Calculated properties

compound  space group  case  method  density of states N(E) averaged over approximately EF ± 0.4 eV [states/eV per atom]
Y-Ta-Al compound YTaAl  P4/nmm, tetragonal  neutral vacant aluminum site, simulation box of 24 atoms  r2SCAN  0.866